Calculated properties

SrPbC<sub>2</sub>O<sub>6</sub> (R3m) / DFT (r2SCAN) / crystal density: 5.31 g cm⁻³ / energy above the convex hull of competing phases: 25 meV/atom / cohesive energy (E<sub>coh</sub>): 5.64 eV atom⁻¹
KTlCl (Cmcm) / r²SCAN+rVV10 / V/N: 31.2 Å^3/atom
Rb2MnBr4 (I4/mmm) / r²SCAN+U+rVV10 / V/N: 33.9 Å^3/atom
ThLaN<sub>2</sub>Br (P2/m) / r²SCAN+rVV10 / four-phonon contribution to the total scattering rate of heat-carrying phonons at room temperature (BTE, r2SCAN): 9 % / max. principal κ<sub>L</sub> (300 K, BTE, r2SCAN): 10.65 W m-1 K-1